First-principles data

crystal, space group, system, functional, result
Pb2Mg2S3Se, "Pmm2, orthorhombic", -, r²SCAN, lowest optical phonon at the zone centre (negative if imaginary) -57.97 cm⁻¹
SrNi2As2, "I4/mmm, tetragonal", under biaxial strain of +1.5% in the (100) plane, HSE, lowest optical phonon at the zone centre (negative if imaginary) -25.02 cm⁻¹
Sc2B2O4SeS, Cm, on the lattice of Y2B2O4SeS, GGA-PBEsol, lowest optical phonon at the zone centre (negative if imaginary) -80.67 cm⁻¹; mean electronic relative permittivity 4.840; long-wavelength refractive index (mean over directions) 2.200
CuZr2, "C2/m, monoclinic", pressurized to 2.5 GPa, GGA-PBEsol, lowest optical phonon at the zone centre (negative if imaginary) 93.83 cm⁻¹